DFT results

- Cu(Me-amd) adsorbed on Al-terminated θ-CuAl2(001) precovered with 6.8 CH3 per nm², 1.46 nm² cell, Me-amd: N,N'-dimethylacetamidinate: rev-vdW-DF2 (remark: this method missed its lab check on clean surfaces; the surface itself rearranges; the layer rearranges into a higher form than its reference, and a lower one may exist; an adsorbed state may be short-lived) change in adsorption energy from the clean surface (positive if weaker) 0.92 eV
- Pt(CH3)3Cp adsorbed on Si-terminated PtSi(011) (axes b < a < c) precovered with 15.8 Si per nm², 1.58 nm² cell: optB88-vdW//rev-vdW-DF2 (remark: the same calculation in rev-vdW-DF2 missed its lab check on clean surfaces; the search may have missed a lower arrangement of the layer; it binds differently on the clean surface) change in adsorption energy from the clean surface (positive if weaker) 0.13 eV
- SiH3SiHSiH3 adsorbed on Si-terminated TaSi2(10-12) precovered with 6.5 I per nm², 1.53 nm² cell: rev-vdW-DF2 (remark: this method missed its lab check on clean surfaces; the surface itself rearranges; the layer rearranges into a higher form than its reference, and a lower one may exist; an adsorbate has partly split; an adsorbed state may be short-lived; the search may have missed a lower arrangement of the layer) change in adsorption energy from the clean surface (positive if weaker) 1.92 eV
- TiCpCl3 adsorbed on Si-terminated C54-TiSi2(111) precovered with 8.8 Si per nm², 1.82 nm² cell: rev-vdW-DF2 (remark: this method missed its lab check on clean surfaces; the search may have missed a lower arrangement of the layer; the clean surface's cell may differ in width) change in adsorption energy from the clean surface (positive if weaker) -0.09 eV
- CH2 on (111)-oriented rhodium with a preadsorbed MeCp density of 1.9 × 10¹⁴ cm⁻², 1.57 nm² cell: rev-vdW-DF2 (remark: this method missed its lab check on clean surfaces; the clean surface's cell may differ in width) change in adsorption energy from the clean surface (positive if weaker) 0.10 eV
- MoO2(acac)2 on Mo(110) bearing 14.3 Al per square nanometre, 1.75 nm² cell, acac: acetylacetonate: RPBE//rev-vdW-DF2 (remark: the same calculation in rev-vdW-DF2 missed its lab check on clean surfaces; an adsorbed state may be short-lived) change in adsorption energy from the clean surface (positive if weaker) 0.55 eV
- SiH3N(CH3)2 on silicon-terminated CoSi2(111) with a pre-existing 1,4-diisopropyl-1,4-diazabutadiene (iPr-DAD) coverage of 0.7 per nm², 1.49 nm² cell, iPr-dad: 1,4-diisopropyl-1,4-diazabutadiene: r2SCAN+rVV10//rev-vdW-DF2 (remark: the same calculation in rev-vdW-DF2 missed its lab check on clean surfaces; it may split as it lands; the clean surface's cell may differ in width) change in adsorption energy from the clean surface (positive if weaker) 0.10 eV
- Al(CH3)3 on the Al-terminated (110) surface of Al3Ta precovered with 7.2 Br/nm², 1.4 nm² cell: rev-vdW-DF2 (remark: this method missed its lab check on clean surfaces; the surface itself rearranges; the layer rearranges into a lower form than its reference; an adsorbed state may be short-lived; the layer has a lower arrangement that the search missed; may include a further rebuilding of the surface; it binds differently on the clean surface) change in adsorption energy from the clean surface (positive if weaker) 0.60 eV